{"formula": "ScBi₂AlO₆", "sg": "R3, no. 146", "xc": "SevenNet-l3i5 (machine-learned potential)", "wavenumber of the lowest-lying optical phonon at the Brillouin zone centre (negative if imaginary) [cm^-1]": 76.74}
{"formula": "AuScGa₂", "sg": "Fm-3m, no. 225", "xc": "PET-MAD-S 1.6 (machine-learned potential)", "wavenumber of the lowest-lying optical phonon at the Brillouin zone centre (negative if imaginary) [cm^-1]": 95.96}
{"formula": "InBNP", "sg": "P3m1, no. 156", "xc": "r2SCAN+D3(BJ)-ATM", "wavenumber of the lowest-lying optical phonon at the Brillouin zone centre (negative if imaginary) [cm^-1]": 135.0}
{"formula": "Na2NiO6", "sg": "R-3", "xc": "PET-OMat-S (machine-learned potential)", "remark": "doubtful: it relaxed to a cell whose proportions differ from the given one's by over 8%", "wavenumber of the lowest-lying optical phonon at the Brillouin zone centre (negative if imaginary) [cm^-1]": 63.37}
{"formula": "Nb₃CS₂", "sg": "P-3m1, no. 164", "xc": "MACE-MPA-0 (machine-learned potential)", "wavenumber of the lowest-lying optical phonon at the Brillouin zone centre (negative if imaginary) [cm^-1]": 36.84}
{"formula": "PbSiC2", "sg": "P3m1", "case": "on the lattice of SnSiC2", "xc": "GGA-PBEsol", "wavenumber of the lowest-lying optical phonon at the Brillouin zone centre (negative if imaginary) [cm^-1]": 128.6}
{"formula": "In₅AlP₆", "sg": "P-4m2, no. 115", "xc": "MACE-MPA-0 (machine-learned potential)", "wavenumber of the lowest-lying optical phonon at the Brillouin zone centre (negative if imaginary) [cm^-1]": 50.40}
{"formula": "ordered Sn₀.₁₂₅Si₀.₃₇₅Ge₀.₅", "sg": "P-4m2, no. 115", "case": "uniaxial [001] strain of -0.8%", "xc": "GFN1-xTB (tight binding)", "wavenumber of the lowest-lying optical phonon at the Brillouin zone centre (negative if imaginary) [cm^-1]": 39.94}
{"formula": "GaAl₂B₂N₅", "sg": "R3m, no. 160", "case": "uniaxial [0001] strain of -2.4%", "xc": "GGA-PBE", "wavenumber of the lowest-lying optical phonon at the Brillouin zone centre (negative if imaginary) [cm^-1]": 111.9, "direction-averaged optical dielectric constant": 4.995, "polarization-averaged long-wavelength refractive index": 2.235, "refractive index difference ne − no": -0.068}
{"formula": "ZnSnO2", "sg": "P4mm", "xc": "MACE-MPA-0+D3(BJ) (machine-learned potential)", "remark": "doubtful: it relaxed to a cell whose proportions differ from the given one's by over 8%", "wavenumber of the lowest-lying optical phonon at the Brillouin zone centre (negative if imaginary) [cm^-1]": 138.9}
{"formula": "CsMgCl₃ (cesium magnesium chloride)", "sg": "R-3m, no. 166", "xc": "MACE-MPA-0 (machine-learned potential)", "wavenumber of the lowest-lying optical phonon at the Brillouin zone centre (negative if imaginary) [cm^-1]": 43.06}
{"formula": "Mg4CdNiO6", "sg": "P2/m", "xc": "PET-OMat-S (machine-learned potential)", "wavenumber of the lowest-lying optical phonon at the Brillouin zone centre (negative if imaginary) [cm^-1]": 125.8}
{"formula": "AuCuIn₈", "sg": "C222, no. 21", "xc": "PET-OMat-S (machine-learned potential)", "wavenumber of the lowest-lying optical phonon at the Brillouin zone centre (negative if imaginary) [cm^-1]": 31.49}
{"formula": "Mo₄SSe₄Te₃", "sg": "P3m1, no. 156", "case": "+2% biaxial strain parallel to (0001)", "xc": "PBE+D3(BJ)", "wavenumber of the lowest-lying optical phonon at the Brillouin zone centre (negative if imaginary) [cm^-1]": 18.75}
{"formula": "CdGeAs4C2", "sg": "P-6m2", "xc": "MACE-MPA-0 (machine-learned potential)", "wavenumber of the lowest-lying optical phonon at the Brillouin zone centre (negative if imaginary) [cm^-1]": -134.5}
{"formula": "Ga3Al", "sg": "I4/mmm", "xc": "GGA-PBE", "wavenumber of the lowest-lying optical phonon at the Brillouin zone centre (negative if imaginary) [cm^-1]": 81.24}
{"formula": "1T-niobium diselenide", "case": "biaxially strained by -1.5% in the (0001) plane, cell otherwise fixed", "xc": "r2SCAN+rVV10", "wavenumber of the lowest-lying optical phonon at the Brillouin zone centre (negative if imaginary) [cm^-1]": 153.7}
{"formula": "WMoS₂Se₂", "sg": "P-6m2, no. 187", "case": "+3.6% biaxial strain parallel to (0001)", "xc": "PBE+D3(BJ)", "wavenumber of the lowest-lying optical phonon at the Brillouin zone centre (negative if imaginary) [cm^-1]": 29.46}
{"formula": "Pb₄C₃Ge", "sg": "P-43m, no. 215", "xc": "MACE-MPA-0 (machine-learned potential)", "wavenumber of the lowest-lying optical phonon at the Brillouin zone centre (negative if imaginary) [cm^-1]": 63.66}
{"formula": "LaNbO₄ (lanthanum niobate)", "sg": "P-4m2, no. 115", "case": "cell parameters taken from LuNbO₄", "xc": "r²SCAN", "wavenumber of the lowest-lying optical phonon at the Brillouin zone centre (negative if imaginary) [cm^-1]": -218.8}
{"formula": "Ni2Zn2SbAs", "sg": "P4mm", "xc": "optB88-vdW", "wavenumber of the lowest-lying optical phonon at the Brillouin zone centre (negative if imaginary) [cm^-1]": 90.87}
{"formula": "antiperovskite Ca₃PbO", "sg": "Pm-3m, no. 221", "xc": "PBE+D3", "wavenumber of the lowest-lying optical phonon at the Brillouin zone centre (negative if imaginary) [cm^-1]": 101.3}
{"formula": "Sc₃V₃N₈", "sg": "P-6, no. 174", "xc": "PET-OMAD-S (machine-learned potential)", "wavenumber of the lowest-lying optical phonon at the Brillouin zone centre (negative if imaginary) [cm^-1]": 66.41}
{"formula": "1T-niobium ditelluride", "sg": "P-3m1, no. 164", "case": "+2.25% shear, axes [1-100] and [0001]", "xc": "optB88-vdW", "wavenumber of the lowest-lying optical phonon at the Brillouin zone centre (negative if imaginary) [cm^-1]": 102.1}
{"formula": "InGaAlAs₃", "sg": "P3m1, no. 156", "xc": "PET-MAD-S 1.6 (machine-learned potential)", "wavenumber of the lowest-lying optical phonon at the Brillouin zone centre (negative if imaginary) [cm^-1]": 47.32}
{"formula": "SrCaZrMnO6", "sg": "Pmmm", "xc": "MACE-MPA-0 (machine-learned potential)", "wavenumber of the lowest-lying optical phonon at the Brillouin zone centre (negative if imaginary) [cm^-1]": -164.8}
{"formula": "BiSbSeTe₂", "sg": "R3m, no. 160", "xc": "PET-MAD-S 1.6+D3(BJ) (machine-learned potential)", "wavenumber of the lowest-lying optical phonon at the Brillouin zone centre (negative if imaginary) [cm^-1]": 40.20}
{"formula": "SnO2", "sg": "P42/nmc", "xc": "rigid-ion Morse (force field)", "wavenumber of the lowest-lying optical phonon at the Brillouin zone centre (negative if imaginary) [cm^-1]": 76.74}
{"formula": "ordered Cd₀.₅Zn₀.₅Te", "sg": "P3m1, no. 156", "case": "uniaxial [11-20] strain of -1%", "xc": "bond-order (force field)", "wavenumber of the lowest-lying optical phonon at the Brillouin zone centre (negative if imaginary) [cm^-1]": 61.70}
{"formula": "ordered Sn₀.₂₅Si₀.₇₅", "sg": "P-4m2, no. 115", "case": "cell parameters taken from GeSi₃", "xc": "MACE-MPA-0 (machine-learned potential)", "wavenumber of the lowest-lying optical phonon at the Brillouin zone centre (negative if imaginary) [cm^-1]": 62.93}
{"formula": "willemite-II silicon nitride", "case": "+2% strain along [001], no Poisson relaxation", "observed": "unstrained Si3N4 (amorphous): electronic permittivity = 4.2, refractive index = 2.05 (infrared)", "xc": "GGA-PBE", "wavenumber of the lowest-lying optical phonon at the Brillouin zone centre (negative if imaginary) [cm^-1]": 276.0, "direction-averaged optical dielectric constant": 4.738, "polarization-averaged long-wavelength refractive index": 2.177, "refractive index difference ne − no": 0.009}
{"formula": "Ga3SbN4", "sg": "Cm", "xc": "GGA-PBEsol", "wavenumber of the lowest-lying optical phonon at the Brillouin zone centre (negative if imaginary) [cm^-1]": 76.69}